When Pb substituting for Ga (6-fold site) in GaAlO3 (space group Cm) (1 in 6) is calculated with DFT-PBE, the net μ_spin per cell is 0.958 μB and the largest local magnetic moment (spin contribution) is 0.235 μB.
We ran DFT-PBEsol on a (11-20) slab of WMo2C3 (space group P-6m2) (film thickness 8.6 Å) (remark: doubtful: it includes the strain energy of another functional's geometry) and found that its surface energy γ is 4.06 J m⁻².
When a (001) slab of WRuO4 (space group P-421m) (film thickness 5.7 Å) is calculated with DFT-PBEsol, the ionization potential (IP) is 5.29 eV.
We ran DFT-PBEsol on the (010) surface of Ta2O5 (space group Cmmm) (19.7 Å film) and found that its ionization potential (IP) is 5.67 eV.
When a (110) slab of CoAgAl2 (space group P4/mmm) (film thickness 6.1 Å) is calculated with DFT-PBEsol, the calculated bandgap energy is 0.00 eV.
We ran DFT-PBEsol on the (110) surface of VCo2Sn (space group Fm-3m) (8.4 Å film) and found that its net magnetic moment μ is 0.23 μB/atom.
We ran DFT-PBEsol on a (010) slab of orthorhombic ZnGeN2 (space group Pna21) (film thickness 9.6 Å) and found that its ionization potential (IP) is 6.04 eV.
When a (010) slab of InAlN2 (space group Pmn21) (film thickness 11.8 Å) is calculated with DFT-PBE, the mean nearest-neighbor separation is 1.962 Å, the film thickness t from the outermost nuclear positions is 10.63 Å and the minimum nearest-neighbour distance is 1.877 Å.